Calculated properties

At the r²SCAN+rVV10 level, LiTe2 (space group Pa-3) (non-spin-polarized) shows a ρ of 5.29 g/cm^3, a crystal binding energy relative to isolated atoms of 2.62 eV atom⁻¹ and an electronic DOS g(E_F) of 0.939 per eV per atom.
According to r2SCAN meta-GGA, Li2BaY4Te6 (space group P3m1) has a ρ of 5.46 g/cm^3, a decomposition energy ΔE_d (compound minus competing phases) of 41 meV per atom, a crystal binding energy relative to isolated atoms of 4.23 eV atom⁻¹ and an electronic DOS g(E_F) of 0.30 per eV per atom.
At the r2SCAN meta-GGA level, BiTiWO6 (space group R3) shows a ρ of 7.65 g/cm^3, a decomposition energy ΔE_d (compound minus competing phases) of 164 meV per atom, a crystal binding energy relative to isolated atoms of 5.80 eV atom⁻¹ and an electronic DOS g(E_F) of 0.30 per eV per atom.
According to r²SCAN+rVV10, sodium metavanadate (NaVO3) (space group R3c) has a ρ of 3.84 g/cm^3, a decomposition energy ΔE_d (compound minus competing phases) of 38 meV per atom and a crystal binding energy relative to isolated atoms of 5.40 eV atom⁻¹. When NaVO3 (β, metamunirite, Pnma) is measured, the density is 2.92 g/cm³ (calculated from unit cell, X-ray).
According to r²SCAN+rVV10, Mg2PdAgGeSb (space group P2_1/m) has a ρ of 6.55 g/cm^3, a decomposition energy ΔE_d (compound minus competing phases) of 89 meV per atom, a crystal binding energy relative to isolated atoms of 3.35 eV atom⁻¹ and an electronic DOS g(E_F) of 0.31 per eV per atom.
According to r2SCAN meta-GGA, RbMnN2 (space group Fd-3m) has a ρ of 4.44 g/cm^3, a decomposition energy ΔE_d (compound minus competing phases) of 25 meV per atom, a crystal binding energy relative to isolated atoms of 3.73 eV atom⁻¹ and an electronic DOS g(E_F) of 0.43 per eV per atom.
According to r2SCAN meta-GGA, Li2Be2AsP (space group P4/nmm) has a ρ of 2.78 g/cm^3, a decomposition energy ΔE_d (compound minus competing phases) of 5 meV per atom and a crystal binding energy relative to isolated atoms of 3.45 eV atom⁻¹.
According to r2SCAN meta-GGA, lead metatantalate (PbTa2O6) (space group C2/c) has a ρ of 9.31 g/cm^3, a decomposition energy ΔE_d (compound minus competing phases) of 7 meV per atom and a crystal binding energy relative to isolated atoms of 6.74 eV atom⁻¹.
At the r²SCAN+U level, Ni4MnO5 (space group I4/m) shows a ρ of 6.47 g/cm^3 and a decomposition energy ΔE_d (compound minus competing phases) of 13 meV per atom.
At the r2SCAN meta-GGA level, In2SbTe (space group R-3m) shows a ρ of 6.85 g/cm^3, a decomposition energy ΔE_d (compound minus competing phases) of 115 meV per atom, a crystal binding energy relative to isolated atoms of 2.65 eV atom⁻¹ and an electronic DOS g(E_F) of 0.24 per eV per atom.
At the r²SCAN+rVV10 level, Be4TeS3 (space group I-42m) shows a ρ of 3.34 g/cm^3, a decomposition energy ΔE_d (compound minus competing phases) of 72 meV per atom and a crystal binding energy relative to isolated atoms of 4.38 eV atom⁻¹.
According to r2SCAN meta-GGA, TiV4MoSi2 (space group P-4m2) has a ρ of 6.20 g/cm^3, a decomposition energy ΔE_d (compound minus competing phases) of 68 meV per atom, a crystal binding energy relative to isolated atoms of 5.27 eV atom⁻¹ and an electronic DOS g(E_F) of 1.17 per eV per atom.
At the r²SCAN+rVV10 level, RbCeCuSe3 (space group Cmcm) shows a ρ of 5.29 g/cm^3, a decomposition energy ΔE_d (compound minus competing phases) of -52 meV per atom and a crystal binding energy relative to isolated atoms of 4.38 eV atom⁻¹.
According to r2SCAN meta-GGA, CoZn3 (space group P-6m2) has a ρ of 8.12 g/cm^3, a decomposition energy ΔE_d (compound minus competing phases) of 92 meV per atom, a crystal binding energy relative to isolated atoms of 2.26 eV atom⁻¹ and an electronic DOS g(E_F) of 0.53 per eV per atom.
At the r²SCAN+U level, CuPtO2 (space group I-4m2) shows a ρ of 10.18 g/cm^3 and a decomposition energy ΔE_d (compound minus competing phases) of 46 meV per atom.
According to r²SCAN+rVV10, niobium dioxide (NbO2) (space group Cmmm) has a ρ of 5.89 g/cm^3, a crystal binding energy relative to isolated atoms of 6.92 eV atom⁻¹ and an electronic DOS g(E_F) of 0.436 per eV per atom. When NbO2 (I41/a) is measured, the density is 5.9 g/cm³ (single crystal, 293 K). When NbO2 (tetragonal, I41/a) is measured, the cohesive energy is 6.9272 eV per atom (0 K).
According to r2SCAN meta-GGA, yttrium zirconate (Y2Zr2O7) (space group P-1) has a ρ of 5.37 g/cm^3, a decomposition energy ΔE_d (compound minus competing phases) of 51 meV per atom and a crystal binding energy relative to isolated atoms of 7.37 eV atom⁻¹.
According to r²SCAN+U, T′-lanthanum cuprate (space group I4/mmm) has a ρ of 6.67 g/cm^3 and a decomposition energy ΔE_d (compound minus competing phases) of -20 meV per atom. As measured, La2CuO4 (Cmce) has a density of 7.03 g/cm³ (single crystal, annealed in N2).
At the r2SCAN meta-GGA level, Pt4InBi2Te (space group P-6m2) shows a ρ of 13.60 g/cm^3, a decomposition energy ΔE_d (compound minus competing phases) of 51 meV per atom, a crystal binding energy relative to isolated atoms of 4.35 eV atom⁻¹ and an electronic DOS g(E_F) of 0.45 per eV per atom.
At the r²SCAN+U level, Tl3MoNF5 (space group P1) shows a ρ of 7.14 g/cm^3 and a decomposition energy ΔE_d (compound minus competing phases) of 75 meV per atom.
At the r2SCAN meta-GGA level, FeCoP2 (space group P21/m) shows a ρ of 6.56 g/cm^3, a decomposition energy ΔE_d (compound minus competing phases) of 15 meV per atom, a crystal binding energy relative to isolated atoms of 4.52 eV atom⁻¹ and an electronic DOS g(E_F) of 0.23 per eV per atom.
At the r2SCAN meta-GGA level, Sn8O15F (space group Pmm2) (non-spin-polarized) shows a ρ of 6.71 g/cm^3, a crystal binding energy relative to isolated atoms of 4.71 eV atom⁻¹ and an electronic DOS g(E_F) of 0.043 per eV per atom.
According to r²SCAN+rVV10, Ra3SnO (space group Pm-3m) has a ρ of 7.60 g/cm^3, a decomposition energy ΔE_d (compound minus competing phases) of -45 meV per atom, a crystal binding energy relative to isolated atoms of 3.71 eV atom⁻¹ and an electronic DOS g(E_F) of 0.02 per eV per atom.
At the r²SCAN+U+rVV10 level, Cu(BF4)F (space group C2/m) shows a ρ of 3.21 g/cm^3 and a decomposition energy ΔE_d (compound minus competing phases) of 36 meV per atom.
According to r²SCAN+rVV10, Hg2TeF5 (space group P4_12_12) has a ρ of 7.13 g/cm^3, a decomposition energy ΔE_d (compound minus competing phases) of 19 meV per atom, a crystal binding energy relative to isolated atoms of 2.78 eV atom⁻¹ and an electronic DOS g(E_F) of 0.05 per eV per atom.
At the r²SCAN+rVV10 level, In3AlGeSiAs4 (space group Pmn2_1) shows a ρ of 5.04 g/cm^3, a decomposition energy ΔE_d (compound minus competing phases) of 30 meV per atom and a crystal binding energy relative to isolated atoms of 3.59 eV atom⁻¹.
According to r²SCAN+U, MgNiMnF6 (space group P4_2nm) has a ρ of 3.97 g/cm^3 and a decomposition energy ΔE_d (compound minus competing phases) of 7 meV per atom.
At the r²SCAN+U level, Ca5CuO6 (space group C2/m) shows a ρ of 3.81 g/cm^3 and a decomposition energy ΔE_d (compound minus competing phases) of 79 meV per atom.
At the r2SCAN meta-GGA level, LiCa3Al6O12 (space group R3m) shows a ρ of 2.21 g/cm^3, a decomposition energy ΔE_d (compound minus competing phases) of 87 meV per atom and a crystal binding energy relative to isolated atoms of 6.01 eV atom⁻¹.
According to r2SCAN meta-GGA, SrThRu8P24 (space group Pm-3) has a ρ of 5.90 g/cm^3, a decomposition energy ΔE_d (compound minus competing phases) of 3 meV per atom and a crystal binding energy relative to isolated atoms of 4.84 eV atom⁻¹.
According to DFT-LDA, Al3B4 (space group R-3m) has a ρ of 3.12 g/cm^3, a decomposition energy ΔE_d (compound minus competing phases) of 31 meV per atom and an electronic DOS g(E_F) of 0.16 per eV per atom.
At the r2SCAN meta-GGA level, GaZr2NbO8 (space group I-42m) shows a ρ of 6.13 g/cm^3, a decomposition energy ΔE_d (compound minus competing phases) of 56 meV per atom and a crystal binding energy relative to isolated atoms of 6.71 eV atom⁻¹.